Computed values

formula, symmetry, functional, formation energy from the elements [eV/atom]
Zr3InN, #63, DFT (r2SCAN), -1.1
LiCaAlN2, #14, DFT (r2SCAN), -1.2
YNiGe2, #63, DFT (r2SCAN), -0.7
ScAu4In, #216, DFT (r2SCAN), -0.3
C6O2N4F6, #14, r2SCAN+rVV10, -0.7
Cs3AuSn4, #59, DFT (r2SCAN), -0.4
LiGaS2, Pna21, r2SCAN+rVV10, -1.2
Ga2AlTe3, #12, r2SCAN+rVV10, -0.4
W2Si, #140, DFT (r2SCAN), -0.1
LiAsTeO6, #163, DFT (r2SCAN), -1.4
Fe13Ir3, Pm-3m, DFT (r2SCAN), -0.1
Li2ZnCl4, Pnma, DFT (r2SCAN), -1.8